DFT results

evGW0 from r2SCAN run on Cd3Ti4S8Cl6 (space group P-3) finished: minimum direct band gap (evGW0) = 1.39 eV
r2SCAN+rVV10 run on O3PoTl2 (space group Pnma) finished: ΔE_f = -0.91 eV atom⁻¹
Boltzmann equation in PET-OMat, on a structure that the potential relaxed and DFT didn't run on AsCoS (space group P2_13), temperature: 300 finished: κ_C/(κ_P + κ_C) at room temperature (phonon BTE, ML potential) = 1 %, relative contribution of four-phonon processes to the scattering of heat-carrying modes at room temperature, from the Boltzmann transport equation with a machine-learned potential = 3 %, mean free path above which phonons carry half of the heat at room temperature (Boltzmann transport, machine-learned potential) = 76.5 nm
r2SCAN meta-GGA run on As2Ga2K2O7 (space group R-3m) finished: net magnetization = 0.00 Bohr magnetons per atom